Computed values

formula	case	functional	remark	result
polar orthorhombic Hf$_{0.5}$Zr$_{0.5}$O$_{2}$(111) thin film (space group Pca2_1) with iridium (111) top and bottom electrodes shorted together	6 cation planes thick, ordered alloy, fcc Ir strained to fit the film, abrupt single-domain model, polarization counted from cubic fluorite, with 1/2 O removed for each outermost cation at its top interface, polarized toward the top interface	PBEsol on r2SCAN+rVV10 geometries	the same calculation in HSE06 missed its lab check	conduction-band offset from the electrode Fermi level (P away from the interface) 1.78 eV; conduction-band offset from the electrode Fermi level (P toward the interface) 1.69 eV; E$_{F}$ − E$_{V}$ at the interface that the polarisation points away from 2.23 eV; p-type SBH (polarization into the interface) 2.32 eV
short-circuited Mo(110)/wurtzite Al$_{0.67}$Sc$_{0.33}$N(0001)/Mo(110) capacitor	8 cation planes thick, ordered alloy with zigzag chains of the rarer cation, bcc Mo strained to fit the film, abrupt single-domain model, with 1/3 H added for each outermost cation at its top interface, polarized away from the top interface	PBEsol with a finer k-mesh on r2SCAN+rVV10 geometries	the same calculation in HSE06 missed its lab check	conduction-band offset from the electrode Fermi level (P away from the interface) 0.85 eV; conduction-band offset from the electrode Fermi level (P toward the interface) 1.15 eV; E$_{F}$ − E$_{V}$ at the interface that the polarisation points away from 1.97 eV; p-type SBH (polarization into the interface) 1.68 eV
short-circuited MIM structure (insulator: wurtzite ZnO(0001), electrodes: WSi$_{2}$(110))	8 cation planes thick, tetragonal WSi2 strained to fit the film, abrupt single-domain model	PBEsol on r2SCAN+rVV10 geometries	the same calculation in HSE06 missed its lab check; the electrode is strained by up to 5.8%; carriers spilled into the film in r2SCAN+rVV10, so barriers and fields reflect a pinned band edge, not the interface	conduction-band offset from the electrode Fermi level (P away from the interface) -0.93 eV; conduction-band offset from the electrode Fermi level (P toward the interface) -0.01 eV; E$_{F}$ − E$_{V}$ at the interface that the polarisation points away from 1.64 eV; p-type SBH (polarization into the interface) 0.71 eV
shorted metal-ferroelectric-metal structure of Pca2_1 Hf$_{0.5}$Zr$_{0.5}$O$_{2}$(001) with W(110) as top and bottom electrodes	8 cation planes thick, ordered alloy, bcc W strained to fit the film, abrupt single-domain model, polarization counted from cubic fluorite, with Pt in place of the metal of the electrode's first plane at its top interface, polarized toward the top interface	PBEsol with a finer k-mesh on r2SCAN+rVV10 geometries	the same calculation in HSE06 missed its lab check; an electrode reconstructed	conduction-band offset from the electrode Fermi level (P away from the interface) 1.48 eV; conduction-band offset from the electrode Fermi level (P toward the interface) 2.79 eV; E$_{F}$ − E$_{V}$ at the interface that the polarisation points away from 2.62 eV; p-type SBH (polarization into the interface) 1.31 eV
shorted BaTiO$_{3}$-based FeCAP (P4mm phase, (001) orientation) with Cr(001) electrodes	16 cation planes thick, ending in TiO2 below and BaO above, bcc Cr strained to fit the film, abrupt single-domain model, polarized away from the top interface	RPBE on r2SCAN+rVV10 geometries	the same calculation in HSE06 missed its lab check; carriers spilled into the film in r2SCAN+rVV10, so barriers and fields reflect a pinned band edge, not the interface; electrons in the film probably pin an interface's barrier	conduction-band offset from the electrode Fermi level (P away from the interface) -0.45 eV; conduction-band offset from the electrode Fermi level (P toward the interface) -0.01 eV; E$_{F}$ − E$_{V}$ at the interface that the polarisation points away from 2.36 eV; p-type SBH (polarization into the interface) 1.92 eV
IrO$_{2}$/o-Hf$_{0.5}$Zr$_{0.5}$O$_{2}$/IrO$_{2}$ stack in short circuit ((001)-oriented Pca2_1 film, O-terminated (100) electrodes)	8 cation planes thick, ordered alloy, rutile IrO2 strained to fit the film, abrupt single-domain model, polarization counted from cubic fluorite, with 1 O added for each outermost cation at its top interface, polarized toward the top interface	r2SCAN+rVV10	the same calculation in HSE06 missed its lab check; carriers spilled into the film in r2SCAN+rVV10, so barriers and fields reflect a pinned band edge, not the interface	conduction-band offset from the electrode Fermi level (P away from the interface) 3.74 eV; conduction-band offset from the electrode Fermi level (P toward the interface) 5.09 eV; E$_{F}$ − E$_{V}$ at the interface that the polarisation points away from 0.92 eV; p-type SBH (polarization into the interface) -0.43 eV
a shorted capacitor of tetragonal (P4mm) PbTiO3 (001) on SrO-ended SrRuO3(001) and under Ir(001)	17 cation planes thick, ending in TiO2, cubic perovskite SrRuO3 and fcc Ir strained to fit the film, abrupt single-domain model, polarized away from the top interface	PBEsol with a finer k-mesh on r2SCAN+rVV10 geometries	the same calculation in HSE06 missed its lab check; carriers spilled into the film in r2SCAN+rVV10, so barriers and fields reflect a pinned band edge, not the interface	conduction-band offset from the electrode Fermi level (P away from the interface) 0.44 eV; conduction-band offset from the electrode Fermi level (P toward the interface) -0.28 eV; E$_{F}$ − E$_{V}$ at the interface that the polarisation points away from 1.21 eV; p-type SBH (polarization into the interface) 1.94 eV
shorted capacitor of polar (Pca21) Hf0.5Zr0.5O2 (001) on Ti-ended TiN(111) and under Nb-ended NbN(111)	8 cation planes thick, ordered alloy, rock-salt TiN and rock-salt NbN strained to fit the film, abrupt single-domain model, polarization counted from cubic fluorite, polarized away from the top interface	LDA on r2SCAN+rVV10 geometries	the same calculation in HSE06 missed its lab check; an electrode reconstructed; the film became distorted at an interface	conduction-band offset from the electrode Fermi level (P away from the interface) 0.80 eV; conduction-band offset from the electrode Fermi level (P toward the interface) 0.30 eV; E$_{F}$ − E$_{V}$ at the interface that the polarisation points away from 3.16 eV; p-type SBH (polarization into the interface) 3.66 eV
a shorted capacitor of tetragonal (P4mm) PbTiO3 (001) between RuO2-ended SrRuO3(001) electrodes	17 cation planes thick, ending in PbO, cubic perovskite SrRuO3 strained to fit the film, abrupt single-domain model, with Ca in place of all the outermost cations at its top interface, polarized away from the top interface	spin-polarized r2SCAN+rVV10 on geometries relaxed without spin	the same calculation in HSE06 missed its lab check; sensitive to spin; a band edge is near the Fermi level in r2SCAN+rVV10, so carriers may spill into the film	conduction-band offset from the electrode Fermi level (P away from the interface) 1.33 eV; conduction-band offset from the electrode Fermi level (P toward the interface) 0.12 eV; E$_{F}$ − E$_{V}$ at the interface that the polarisation points away from 0.63 eV; p-type SBH (polarization into the interface) 1.84 eV
shorted capacitor of monoclinic (P21/c) ZrO2 (001) between RuAl(110) electrodes	8 cation planes thick, clamped to the polar phase's lattice, twofold axis a along the polar phase's long axis, CsCl-type RuAl strained to fit the film, abrupt single-domain model	PBEsol on r2SCAN+rVV10 geometries	the same calculation in HSE06 missed its lab check	(φ$_{n}$,top + φ$_{n}$,bottom)/2 0.89 eV; hole Schottky barrier φ$_{p}$ (top and bottom interface average) 2.75 eV
ferroelectric orthorhombic (Pca2_1) Hf$_{0.5}$Zr$_{0.5}$O$_{2}$(001) sandwiched between short-circuited Si-terminated CoSi$_{2}$(001) electrodes	8 cation planes thick, ordered alloy, fluorite-type CoSi2 strained to fit the film, abrupt single-domain model, polarization counted from cubic fluorite, with 1 O added for each outermost cation at its top interface, polarized toward the top interface	PBEsol on r2SCAN+rVV10 geometries	the same calculation in HSE06 missed its lab check; the electrode is strained by up to 5.1%; an electrode reconstructed	conduction-band offset from the electrode Fermi level (P away from the interface) 1.22 eV; conduction-band offset from the electrode Fermi level (P toward the interface) 0.96 eV; E$_{F}$ − E$_{V}$ at the interface that the polarisation points away from 2.80 eV; p-type SBH (polarization into the interface) 3.06 eV
TiN/o-ZrO$_{2}$/TiN stack in short circuit ((001)-oriented Pca2_1 film, Ti-terminated (111) electrodes)	8 cation planes thick, rock-salt TiN strained to fit the film, abrupt single-domain model, polarization counted from cubic fluorite, with 1/2 O added for each outermost cation at its top interface, polarized away from the top interface	HSE06 band edges on the r2SCAN+rVV10 line-up	this method missed its lab check; a band edge is near the Fermi level in r2SCAN+rVV10, so carriers may spill into the film; electrons in the film probably pin an interface's barrier	conduction-band offset from the electrode Fermi level (P away from the interface) 0.97 eV; conduction-band offset from the electrode Fermi level (P toward the interface) 0.65 eV; E$_{F}$ − E$_{V}$ at the interface that the polarisation points away from 4.59 eV; p-type SBH (polarization into the interface) 4.91 eV
wurtzite Al$_{0.86}$Sc$_{0.14}$N(0001) capacitor with Co(0001) electrodes under short-circuit boundary conditions	8 cation planes thick, ordered alloy with zigzag chains of the rarer cation, hcp Co strained to fit the film, abrupt single-domain model	LDA on r2SCAN+rVV10 geometries	the same calculation in HSE06 missed its lab check; an electrode reconstructed	conduction-band offset from the electrode Fermi level (P away from the interface) 1.55 eV; conduction-band offset from the electrode Fermi level (P toward the interface) 1.74 eV; E$_{F}$ − E$_{V}$ at the interface that the polarisation points away from 1.79 eV; p-type SBH (polarization into the interface) 1.60 eV
ferroelectric orthorhombic (Pca2_1) ZrO$_{2}$(001) sandwiched between short-circuited Ni-terminated NiSi$_{2}$(001) electrodes	8 cation planes thick, fluorite-type NiSi2 strained to fit the film, abrupt single-domain model, polarization counted from cubic fluorite	PBEsol with a finer k-mesh on r2SCAN+rVV10 geometries	the same calculation in HSE06 missed its lab check; the electrode is strained by up to 5.8%	conduction-band offset from the electrode Fermi level (P toward the interface) 2.42 eV; p-type SBH (polarization into the interface) 1.40 eV
a shorted capacitor of monoclinic (P21/c) ZrO2 (001) between Ir(110) electrodes	8 cation planes thick, clamped to the polar phase's lattice, twofold axis a along the polar phase's long axis, fcc Ir strained to fit the film, abrupt single-domain model	PBEsol on r2SCAN+rVV10 geometries	the same calculation in HSE06 missed its lab check	(φ$_{n}$,top + φ$_{n}$,bottom)/2 1.17 eV; hole Schottky barrier φ$_{p}$ (top and bottom interface average) 2.46 eV
RuO$_{2}$/o-Hf$_{0.5}$Zr$_{0.5}$O$_{2}$/RuO$_{2}$ stack in short circuit ((001)-oriented Pca2_1 film, O-terminated (100) electrodes)	8 cation planes thick, ordered alloy, rutile RuO2 strained to fit the film, abrupt single-domain model, polarization counted from cubic fluorite, with 1 O added for each outermost cation at its top interface, polarized toward the top interface	HSE06 band edges on the r2SCAN+rVV10 line-up	this method missed its lab check; carriers spilled into the film in r2SCAN+rVV10, so barriers and fields reflect a pinned band edge, not the interface	conduction-band offset from the electrode Fermi level (P away from the interface) 4.08 eV; conduction-band offset from the electrode Fermi level (P toward the interface) 5.58 eV; E$_{F}$ − E$_{V}$ at the interface that the polarisation points away from 1.75 eV; p-type SBH (polarization into the interface) 0.25 eV